Calculated properties

According to transition-state theory on r2SCAN+rVV10, the reaction HfCl4 → HfCl3* + Cl* at a full inhibitor layer of benzaldehyde (bound by benzaldehyde → C7H5O* + ½ H2; 2.5 per nm²) on bare Ru(0001) surface (supercell area 1.57 nm², p_gas = 10 Pa) (remark: not checked against measurements; the inhibitors move aside, over an unknown barrier; with estimated vibrations) has a log₁₀ of the Arrhenius prefactor for the surface reaction starting from the adsorbed state, in s⁻¹, at 250 °C of 13.1 and a base-10 logarithm of the unimolecular rate constant from the adsorbed state in s⁻¹ at 250 °C of -0.3.
According to r2SCAN ΔSCF on r2SCAN+rVV10 geometries, a C atom (in a molecule with no bond to the surface; bonded to 3 H and C) of intact adsorbed SiMe3(OEt) on hydroxylated α-cristobalite SiO2(101) (single silanols, 4.9 OH/nm²) (adsorption density 0.61 nm⁻²) (remark: its lab check passed, but had no case like this) has a C 1s binding energy (referenced to the vacuum level of the adsorbate-free surface, calibrated to one measured line) of 290.50 eV.
According to r2SCAN-D4//ωB97X-D3(BJ), gaseous Al(NH2) (name: amidoaluminium) (remark: this method's mean absolute error is over its lab check's limit) has a VIE of 8.27 eV.
At the ωB97M-V//ωB97X-D3(BJ) level, the gas-phase dissociation FeOBr⁻ → FeBr + O⁻ (remark: not checked against measurements; unsure, as CCSD(T) disagrees; a ground state's spin is unsure) shows a ΔE_diss(0 K) of 5.79 eV.
According to r2SCAN+rVV10, single Li atom on unsupported 1H-phase WSe2 monolayer with one substitutional O at an upper-face Se site (remark: this method missed its lab check) has a maximum binding energy over all sites, relative to the free atom (positive = bound) of 1.72 eV, an ETS − E_free atom for penetration through the sheet of 2.27 eV, an energy change on moving one Li atom from the bulk to its most stable site of -0.10 eV, an E_f of the penetration transition state (μ_Li = bulk Li) of 3.89 eV, a most favourable site energy, adatom on the perfect sheet taken as zero of -0.52 eV and an energy at the top of the pass-through path measured from the adatom state on the pristine monolayer of 3.47 eV.
At the optB88-vdW//rev-vdW-DF2 level, CH3CHCHC(a) → CH2CHCHC(a) + H(a) on the Si-terminated (110) face of Mo3Si (remark: not checked against measurements) shows a ΔE_rxn (species adsorbed separately) of 0.56 eV.
According to B2GP-PLYP-D3(BJ)//ωB97X-D3(BJ), the gas-phase dissociative electron attachment e⁻ + MoO2I2 → MoO2I + I⁻ (remark: not checked against measurements) has a thermochemical onset at 0 K of 0.29 eV.
At the r2SCAN+rVV10 level, an M-phase (P21/c) HfO2 (100) film with 6 layers of metal ions and vacuum on both sides (-1.5% in-plane biaxial strain, unpassivated) (remark: the same calculation in HSE06 missed its lab check; the k-mesh can miss a band edge) shows an ionisation energy from the bulk band edge (mean of both faces) of 7.88 eV.
According to r2SCAN+rVV10, antipolar orthorhombic Pbca Hf0.25Zr0.75O2 with 4.69% uncompensated O vacancies on the O sites (zero stress, one Zr24Hf8O61 special quasirandom structure (SQS)) has an effective number of nearest neighbors of Hf of 6.9, a mean bond length around Hf of 2.135 angstrom, an effective number of nearest neighbors of Zr of 6.3, a mean bond length around Zr of 2.142 angstrom, an effective number of nearest neighbors of O of 3.4 and a mean bond length around O of 2.139 angstrom.
At the r²SCAN level, an O atom (bonded to 2 In and 1 Zn at 2.00 to 2.18 Å) in amorphous In-Ga-Zn oxide (In:Ga:Zn = 3:1:2) (defect-free, quenched sample 5) (remark: such values missed their lab check; a learned potential made the glass) shows a C_Q (e²qQ/h) of ¹⁷O of 4.49 MHz and an EFG asymmetry parameter η of 0.60.
According to HSE06, Hf on Ga's site in zinc-blende GaP (space group F-43m) (remark: this method missed its lab check on levels) has a luminescence band width at room temperature for capture of a hole by the defect with charge 0 of 0.20 eV.
According to harmonic transition-state theory on RPBE//rev-vdW-DF2, the reaction WF3* → WF2* + F* on Si-terminated tetragonal WSi2(112) (remark: further bonds break past the saddle) has a log10 of the forward rate coefficient in s⁻¹ at 200 °C of 12.8, a log10 of the forward rate coefficient in s⁻¹ at 300 °C of 12.8, a log10 of the forward rate coefficient in s⁻¹ at 400 °C of 12.8 and a log10 of the reverse reaction rate per site in s⁻¹ at unit coverages and 300 °C of -1.7.